{"compound": "IrO2 (iridium dioxide)", "space_group": "P42/mnm", "system": "one N atom captured by the Ir monovacancy, N adjacent to 1 O, with O of the host shifted off the regular lattice sites", "method": "r2SCAN", "shortest N-O distance [Å]": 1.20, "distance of N from the nearest ideal O site (a vacated one) [Å]": 0.07, "distance of N from the nearest vacated Ir site [Å]": 2.0}